MACE-MPA-0 (machine-learned potential) run on MnFe2PdNi2 (P4mm) finished: lowest optical-branch frequency at the BZ center (negative for an imaginary mode) = 85.49 cm^-1